DFT results

Q: What does r2SCAN give for Cu2InGaO4 (P2/m)?
A: The enthalpy of formation is -1.41 eV/atom.

Task: estimate the PBE result for YGaAlN3 (Cm) (remark: doubtful: it includes the strain energy of another functional's geometry).
Answer: enthalpy of formation -1.10 eV/atom

Task: estimate the PBEsol+D3(BJ) result for KClF4 (I4/mcm) (remark: doubtful: it includes the strain energy of another functional's geometry).
Answer: enthalpy of formation -1.57 eV/atom

Task: estimate the PBE+U result for Gd3Ni6Si4P2 (Immm).
Answer: enthalpy of formation -0.89 eV/atom